Simulation summary

Eu3GaO in P21/m | r²SCAN | heat of formation -1.41 eV atom⁻¹